According to PBEsol, a foreign Au atom on the (0001) crystal face of Ru (P6$_{3}$/mmc, #194) (substitutional Au on a mid-terrace top-layer Ru site, one every 8.1 Å along the step direction, B-type step (close-packed, triangular microfacet), unreconstructed stepped (01-19) surface with alternating A/B steps and terraces averaging 10.5 Å wide) has a vertical distance above the unrelaxed terrace plane of 0.23 Å and a d$_{min}$(Au-Ru) of 2.76 Å.